Simulation summary

Within r2SCAN+rVV10, orthorhombic Rb₂Pt₃NpS₆ (space group Fmmm) is found to have a distance to the next valence band of its spin of 0.00 eV.
Within r2SCAN+U, LiMnP3O9 (space group P212121) is found to have a distance to the next valence band of its spin of 0.00 eV.
monoclinic MnSn₅Se₆ (space group C2/m) was studied in r2SCAN+rVV10, where its distance to the next valence band of its spin equals 0.06 eV.
orthorhombic LiMnCrO₄ (space group Imma) was studied in r2SCAN+U, where its distance to the next valence band of its spin equals 0.00 eV.